Calculations on MoS₃SeW (space group P3m1) (biaxially strained by +1% in the (0001) plane) with PBE+D3(BJ) yield an average volume per atom of 18.2 Å³/atom.
With LDA, we obtain for C (space group Fd-3m) (+1.5% biaxial strain in the (001) plane) (remark: without LO-TO splitting) an ω_max(Γ) of 1307 cm^-1. Experiment gives unstrained C (diamond, Fd-3m) a highest zone-centre phonon of 1332 cm⁻¹ (single crystal, T2g, Raman).